Computed values

Within r2SCAN-L, Ca₆Pd₅ in C2/m is found to have a magnetic polarization J of 0.00 T and a modulus of the electron spin polarization P(E_F) of 0.00 %.

Y₈MnNi₈Bi₇ in F4̄3m was studied in DFT-r2SCAN, where its magnetic polarization J equals 0.00 T.

NiSO₄ in Cmcm was studied in r2SCAN+U+rVV10, where its magnetic polarization J equals 0.00 T and its energy advantage of parallel spin alignment over the best alternative arrangement equals -10 meV per magnetic atom.

Ba₂Fe₂OS₂F₂ in I4/mmm was studied in DFT-r2SCAN, where its magnetic polarization J equals 0.00 T and its energy advantage of parallel spin alignment over the best alternative arrangement equals -55 meV per magnetic atom.